SbPO4 (Cmcm, orthorhombic) by DFT (PBEsol) -> electron effective mass 0.67 m₀